{"compound": "tetragonal BTO", "space_group": "P4mm", "system": "-2% (110) biaxial strain", "method": "DFT-PBEsol", "E_strain [meV atom⁻¹]": 10.25, "mean in-plane stress σ∥ (positive = tensile) [GPa]": -6.351}
{"compound": "CoNiGeSi", "space_group": "Pm", "system": "+1% (001) biaxial strain", "method": "LAK", "density of states N(E) averaged over approximately EF ± 0.4 eV [states/eV per atom]": 0.306}